At the HSE06 level, Ca3Ga2N4 (space group C2/c) shows a calculated Eg^dir of 3.18 eV.
At the HSE06 level, AgCdSi3As5 (space group P1) shows a calculated Eg^dir of 1.14 eV.
At the r2SCAN+U level, NaMnF3 (space group Pnma) shows a calculated Eg^dir of 3.98 eV.
At the HSE06 level, K2Ge2O5 (space group R3) shows a calculated Eg^dir of 4.72 eV.
At the HSE06 level, tetragonal BiOCl (space group P4/nmm) shows a calculated Eg^dir of 4.07 eV. Measurements on BiOCl (P4/nmm) find a smallest direct gap of 3.5 eV (298 K, optical absorption).
At the PBE0 level, CaHfO3 (space group R3c) shows a calculated Eg^dir of 7.17 eV, a D_calc of 6.79 g/cm³ and an E_hull (compound itself excluded from the hull) of 13 meV/atom.
According to HSE06, RbGa3S5 (space group I2_12_12_1) has a calculated Eg^dir of 3.21 eV.
According to HSE06, BaSr2WO6 (space group F-43m) has a calculated Eg^dir of 4.29 eV.